r2SCAN with spin–orbit coupling predicts that p-type transport in orthorhombic O3Sb2 [Pccn, orthorhombic] has a maximum S²σ/τ at 300 K of 4.9 ×10¹⁰ W/(m K² s), a maximum S²σ/τ at 600 K of 15 ×10¹⁰ W/(m K² s) and a maximum S²σ/τ at 900 K of 26 ×10¹⁰ W/(m K² s).
HSE06 with spin–orbit coupling predicts that holes in Lu2O2S [P-3m1] has a maximum S²σ/τ at 300 K of 10 ×10¹⁰ W/(m K² s), a maximum S²σ/τ at 600 K of 29 ×10¹⁰ W/(m K² s) and a maximum S²σ/τ at 900 K of 45 ×10¹⁰ W/(m K² s).